## Y2LuScO6 (space group P3m1), P3m1 order with 30% unlike pairs
SevenNet-l3i5 (machine-learned potential) results
relative energy taking the P3m1 atomic ordering with 20% unlike-species pairs as zero: 0.497 meV/atom

## trigonal Hf₂SSe₂Te (space group P3m1, No. 156), P3m1-type order, 10% pairs of dissimilar atoms
PBE results
remark: doubtful: it includes the strain energy of another functional's geometry
relative energy taking the P3m1 atomic ordering with 20% unlike-species pairs as zero: -4.005 meV/atom

## trigonal Ge₂SbAlTe₅ (space group P3m1, No. 156), P3m1-type order, 10% pairs of dissimilar atoms
PET-MAD-S 1.6 (machine-learned potential) results
remark: doubtful: it includes the strain energy of another functional's geometry
relative energy taking the P3m1 atomic ordering with 20% unlike-species pairs as zero: 16.59 meV/atom

## trigonal InGa₂BP₄ (space group P3m1, No. 156), P3m1-type order, 30% pairs of dissimilar atoms
PET-MAD-S 1.6 (machine-learned potential) results
relative energy taking the P3m1 atomic ordering with 20% unlike-species pairs as zero: -0.846 meV/atom

## trigonal In₄PAs₂Sb (space group P3m1, No. 156), P3m1-type order, 10% pairs of dissimilar atoms
GFN1-xTB (tight binding) results
relative energy taking the P3m1 atomic ordering with 20% unlike-species pairs as zero: 2.522 meV/atom

## CdHgZn2S4 (space group P3m1), P3m1 order with 30% unlike pairs
PBE results
remark: doubtful: it includes the strain energy of another functional's geometry
relative energy taking the P3m1 atomic ordering with 20% unlike-species pairs as zero: 0.949 meV/atom

## trigonal PbGe₂SnTe₅ (space group P3m1, No. 156), P3m1-type order, 30% pairs of dissimilar atoms
PET-MAD-S 1.6 (machine-learned potential) results
remark: doubtful: it includes the strain energy of another functional's geometry
relative energy taking the P3m1 atomic ordering with 20% unlike-species pairs as zero: 5.114 meV/atom

## trigonal MgHgZn₂S₄ (space group P3m1, No. 156), P3m1-type order, 40% pairs of dissimilar atoms
WC results
remark: doubtful: it includes the strain energy of another functional's geometry
relative energy taking the P3m1 atomic ordering with 20% unlike-species pairs as zero: 0.838 meV/atom

## trigonal Hg₄S₂SeTe (space group P3m1, No. 156), P3m1-type order, 40% pairs of dissimilar atoms
PW91 results
remark: doubtful: it includes the strain energy of another functional's geometry
relative energy taking the P3m1 atomic ordering with 20% unlike-species pairs as zero: 0.607 meV/atom

## trigonal Cd₄HgSe₅ (space group P3m1, No. 156), P3m1-type order, 10% pairs of dissimilar atoms
r2SCAN results
relative energy taking the P3m1 atomic ordering with 20% unlike-species pairs as zero: -0.564 meV/atom

## trigonal In₂GaAlN₄ (space group P3m1, No. 156), P3m1-type order, 40% pairs of dissimilar atoms
GFN1-xTB (tight binding) results
relative energy taking the P3m1 atomic ordering with 20% unlike-species pairs as zero: -2.199 meV/atom

## trigonal InGaAl₂Sb₄ (space group P3m1, No. 156), P3m1-type order, 30% pairs of dissimilar atoms
PBEsol results
relative energy taking the P3m1 atomic ordering with 20% unlike-species pairs as zero: -0.475 meV/atom